Li2SnS2 [P-3m1, trigonal] by r2SCAN → D_calc 3.33 g/cc, energy relative to the most stable decomposition products 84 meV/atom, cohesive energy Ec 3.48 eV per atom
I-copper tungsten selenide by TASK → calculated smallest vertical gap minus fundamental gap at the TASK level 0.18 eV
Rb2BaPdV2O8 [P-1, triclinic] by HSE06 → calculated band gap Eg 3.47 eV
GeAs4Se8 [F-43m], (311) surface by r2SCAN+rVV10 → E_surf 0.30 J/m²
ThTeS [R3m] by HSE06+D3 → calculated smallest valence-to-conduction band separation at the same k-point 2.56 eV, D_calc 7.20 g/cc, energy relative to the most stable decomposition products 271 meV/atom
CrPd2 [Immm, orthorhombic], j: 0.2, double counting: fixed, bands: r2scan, kelvin: 600 by r2SCAN+DMFT at 600 K with J = 0.2 eV and a fixed double counting → relative change in resistivity for a tenfold reduction in the assumed scattering rate 83 %
Sc4SbSeBr4 [P2/m] by r2SCAN → formation energy from the elements -1.66 eV per atom
MoPO4 [Cmcm], temperature: 300 by r2SCAN+U → r2SCAN+U BTE 4ph share of heat-carrying phonon scattering at T = 300 K 5.1 %, Λ50 (r2SCAN+U phonon BTE, 300 K) 110.4 nm
Rb2PdSnTe4 [I4/mcm, tetragonal] by r2SCAN+rVV10 → formation energy from the elements -0.71 eV per atom
monoclinic neodymium dititanate [P21, monoclinic] by r2SCAN → D_calc 6.04 g/cc, energy relative to the most stable decomposition products -30 meV/atom [measured: Nd2Ti2O7 (P21/m): density = 5.85 g/cm³]
BaC6Te [R3c] by r2SCAN → D_calc 3.49 g/cc, energy relative to the most stable decomposition products 1538 meV/atom, cohesive energy Ec 5.24 eV per atom
Na2LiMgB6C6 [R3, rhombohedral] by r2SCAN → atomic volume 9.6 Å³/atom